First-principles data

- SiCl3 [C2/m], +2.25% shear strain between [010] and [100]: r2SCAN+D3(BJ) mean nearest-neighbor separation 2.030 Å, smallest first-neighbour distance of chlorine 2.029 Å, longest Cl–neighbour distance in the first coordination sphere 2.032 Å
- Al5In2N7 [I-4m2], lattice parameters set to In2Ga5N7 values: PBEsol mean nearest-neighbor separation 1.978 Å, avg. NN distance at the Al site (4 neighbors) 1.949 Å
- CoRu2 [P-3m1], lattice parameters set to Ru2Pt values: PBEsol mean nearest-neighbor separation 2.661 Å, avg. NN distance at the Co site (12 neighbors) 2.684 Å
- GaS, isolated sheet: PBEsol (remark: doubtful) mean nearest-neighbor separation 2.327 Å, smallest first-neighbour distance of gallium 2.327 Å
- ordered Ge1.5Si1.5N4 [Pm], biaxially strained by +1.6% in the (001) plane, cell otherwise fixed: r²SCAN mean nearest-neighbor separation 1.782 Å, smallest first-neighbour distance of germanium 1.818 Å, longest Ge–neighbour distance in the first coordination sphere 1.864 Å
- ordered Si0.5Sn0.5 [R3m], strained +3.6% in shear between [1-100] and [11-20]: PBEsol mean nearest-neighbor separation 2.517 Å, smallest first-neighbour distance of silicon 2.349 Å, longest Si–neighbour distance in the first coordination sphere 2.602 Å
- GaN, isolated sheet: LDA mean nearest-neighbor separation 1.823 Å, thickness between the outermost atoms 0.000 Å, unit-cell edge length a 3.158 Å, avg. NN distance at the Ga site (3 neighbors) 1.823 Å
- Mg2PBr [P3m1], -3.6% biaxial strain in the (0001) plane, other dimensions held: PBE mean nearest-neighbor separation 2.530 Å, smallest first-neighbour distance of phosphorus 2.477 Å, longest P–neighbour distance in the first coordination sphere 2.572 Å